ordered PbZnSe$_{1.5}$Te$_{0.5}$ [Cm, No. 8] by DFT-PBEsol (remark: doubtful) => conduction-band effective mass 0.22 m₀
PtSe2I6 [P-1] by rVV10 (remark: doubtful) => hole effective mass (harmonic mean over directions) 0.551 m₀